First-principles data

FeO3Sr2 (Immm) was studied in PBEsol (remark: doubtful), where its formation energy per atom equals -2.3 eV per atom.
Within mBEEF, Ca2FeRu3Si2P2 (C2) (remark: doubtful: it includes the strain energy of another functional's geometry) is found to have a formation energy per atom of -0.7 eV per atom.
Within PBEsol, Cr3Si-type Nb3Pt is found to have a formation energy per atom of -0.4 eV per atom.
ordered HfSn0.5Ge0.5O4 (I-4m2) was studied in rSCAN (remark: doubtful: it includes the strain energy of another functional's geometry), where its formation energy per atom equals -2.8 eV per atom.
Cu2Pd4TiY (Pmm2) was studied in LDA (remark: doubtful: it includes the strain energy of another functional's geometry), where its formation energy per atom equals -0.5 eV per atom.
Within HSE06, CrV5W2 (I4/mmm) (remark: doubtful: it includes the strain energy of another functional's geometry) is found to have a formation energy per atom of 0.1 eV per atom.
Li9Si2Ge (Immm) was studied in PBEsol, where its formation energy per atom equals -0.3 eV per atom.
ordered Hf0.75Ti0.25Te2 (R-3m) was studied in vdW-DF3-opt2 (remark: doubtful: it includes the strain energy of another functional's geometry), where its formation energy per atom equals -0.8 eV per atom.